Calculated properties

Task: estimate the r2SCAN+rVV10 result for the etch step (*N)2(*NH)Si(NH2) + HF(g) + NH3(g) → (*N)2(*NH)SiF + NH3(g) + NH3(g) (HF replacing NH2, with NH3 as the proton's relay) on a-Si3N4 with 4.3 NH2/nm² and 4.3 NH/nm² (four-coordinate Si site, Si-N = 1.71/1.71/1.81/1.85 Å in the initial state, 1.71 Å bond dissociates, 1.16 nm² periodic cell) (remark: one patch of a glass that a learned potential made; one site of one small amorphous model; the surface is metastable, as it has a lower form).
Answer: zero-point correction to the barrier measured from the separated reactants 0.22 eV

Q: What does r2SCAN+rVV10 give for the reaction Ge-Ge + H2O → Ge-OH + H-Ge of one molecule with one Ge-Ge bond in GeSe with an amorphous structure (representative site, bond length 2.56 Å, first shell of attacked Ge: 1 Se + 2 Ge, first shell of leaving Ge: 1 Se + 3 Ge at 98°, 128°, 132° to the bond) (remark: a learned potential made the glass; the attacked bond doesn't fully break; includes a lasting rearrangement of the glass)?
A: The change in zero-point energy from the isolated gas molecule and empty glass to the transition state is -0.07 eV and the ZPE correction to ΔE_rxn (relative to the separated gas molecule and glass) is -0.02 eV.